Computed values

At the HSE06 hybrid DFT level, HfTiGe2O8 [I-4] (at 8 GPa) shows a computed band gap E_g of 4.4 eV.
At the DFT (PBEsol) level, orthorhombic PdIrCa [Imma] shows a computed band gap E_g of 0.0 eV.
According to ωB97X, trigonal Zn2CdO3 [P3m1] has a computed band gap E_g of 6.3 eV.
According to HSE12, Sr2GeAl7 [P-4m2] has a computed band gap E_g of 0.0 eV.
According to HSE06 hybrid DFT, orthorhombic Ga3Sc5N8 [Pmmm] has a computed band gap E_g of 1.8 eV.
At the SG4 level, NbRhIr2 [P4/mmm] shows a computed band gap E_g of 0.0 eV.
According to HSEsol, orthorhombic GaPt2CaSr [Imm2] has a computed band gap E_g of 0.0 eV.
According to HSE06 hybrid DFT, chalcopyrite ZnGeAs2 [I-42d] (+3.6% biaxial strain parallel to (001)) has a computed band gap E_g of 0.6 eV. Measurements on unstrained ZnGeAs2 (chalcopyrite, I-42d) find a band gap of 1.15 eV (at Γ).
According to DFT-LDA, baddeleyite-type HfO2 (-2% biaxial strain parallel to (010)) has a computed band gap E_g of 3.9 eV. As measured, unstrained HfO2 (monoclinic, P21/c) has a band gap of 5.7 eV.
According to DFT-LDA, cubic Ag6Mg2B [Fm-3m] (lattice fixed to that of Mg2Pt6B) has a computed band gap E_g of 0.0 eV.
According to DFT (PBEsol), monoclinic AlGaIn3As5 [Cm] (remark: doubtful: the gap is so narrow that the bands may be crossed or inverted) has a computed band gap E_g of 0.1 eV.
At the r2SCAN meta-GGA level, orthorhombic Al5Ti [Amm2] shows a computed band gap E_g of 0.0 eV.
At the HSE06 hybrid DFT level, monoclinic HgZn2AgMg2 [C2/m] shows a computed band gap E_g of 0.0 eV.
At the optB88-vdW level, trigonal Zn2Cd2MgSr [P-3m1] shows a computed band gap E_g of 0.0 eV.
According to vdW-DF-cx, orthorhombic OsOI2 [Immm] has a computed band gap E_g of 0.0 eV.
According to HSE06 hybrid DFT, monoclinic Y2In3SbTe6 [Cm] has a computed band gap E_g of 0.8 eV.